Simulation summary

tetragonal Ga$_{7}$Pt$_{2}$Sc [I4/mmm, No. 139] by AM05 → DOS within ~0.2 eV of E$_{F}$ 0.268 states/eV per atom
tetragonal Mo$_{5}$NbTa$_{2}$ [I4/mmm, No. 139] by WC → DOS within ~0.2 eV of E$_{F}$ 0.539 states/eV per atom
rocksalt mercury monoxide [Fm-3m, No. 225], at 16 GPa by MS2 → DOS within ~0.2 eV of E$_{F}$ 0.349 states/eV per atom, mean magnitude of the group velocity on the Fermi surface 3.453 10⁵ m/s
UAsTe [P4/nmm], +4.5% biaxial strain in the (001) plane by GGA-PBEsol → DOS within ~0.2 eV of E$_{F}$ 2.874 states/eV per atom, spin polarisation in the vicinity of the Fermi level 88.62 %, maximum local spin moment 1.982 μB, strain energy per atom 32.45 meV/atom, mean biaxial stress (tension positive) 4.846 GPa [measured: unstrained UAsTe (UGeTe type, I4/mmm): ordered moment 1.6 μB (for U)]
tetragonal Pb$_{2}$NiGd [P4/nmm, No. 129] by r²SCAN → DOS within ~0.2 eV of E$_{F}$ 0.631 states/eV per atom, spin polarisation in the vicinity of the Fermi level -13.57 %, maximum local spin moment 6.842 μB
tetragonal HfTe [P4/nmm, No. 129] by HSE06+D3(BJ) (remark: doubtful: it relaxed to a cell whose proportions differ from the given one's by over 8%) → DOS within ~0.2 eV of E$_{F}$ 0.348 states/eV per atom, mean magnitude of the group velocity on the Fermi surface 3.429 10⁵ m/s
Fe5PtPd4 [Cmmm] by r²SCAN → DOS within ~0.2 eV of E$_{F}$ 0.562 states/eV per atom, spin polarisation in the vicinity of the Fermi level -55.27 %, maximum local spin moment 3.184 μB
rhombohedral SnInAu$_{2}$ [R-3m, No. 166] by LDA → DOS within ~0.2 eV of E$_{F}$ 0.415 states/eV per atom, mean magnitude of the group velocity on the Fermi surface 11.61 10⁵ m/s
trigonal ZnPt$_{2}$Ge$_{2}$ [P-3m1, No. 164], at 4 GPa by mTASK → DOS within ~0.2 eV of E$_{F}$ 0.352 states/eV per atom
tetragonal FeMn$_{4}$Hf$_{5}$ [P4/mmm, No. 123] by HISS (remark: doubtful: it relaxed to a cell whose proportions differ from the given one's by over 8%) → DOS within ~0.2 eV of E$_{F}$ 0.351 states/eV per atom, spin polarisation in the vicinity of the Fermi level -1.16 %, maximum local spin moment 4.498 μB
orthorhombic Pd$_{4}$RuFe$_{5}$ [Cmmm, No. 65] by r²SCAN → DOS within ~0.2 eV of E$_{F}$ 0.784 states/eV per atom, spin polarisation in the vicinity of the Fermi level -31.86 %, maximum local spin moment 3.167 μB
trigonal Co$_{2}$ZrP$_{2}$ [P-3m1, No. 164] by revTPSS → DOS within ~0.2 eV of E$_{F}$ 0.820 states/eV per atom